DFT results

Calculations on monoclinic Ag₂In₂SSe₃ [C2] with r2SCAN + spin-orbit coupling (remark: The undoped crystal's own electrons and holes change the coefficient by 10 μV/K or more up to 10¹⁸ per cm³ at 600 K and up to 10¹⁹ at 900 K, and the second set's often at heavier doping and lower temperature too. Those values, of which some even have their sign reversed, hang on the gap, and on giving electrons and holes the same relaxation time. r2SCAN usually makes a gap too narrow. HSE06 gives these bands a gap of 1.15 eV) yield a undoped conductivity over relaxation time (600 K) of 0.0086 ×10¹⁸ per Ω m s and a undoped conductivity over relaxation time (900 K) of 0.13 ×10¹⁸ per Ω m s.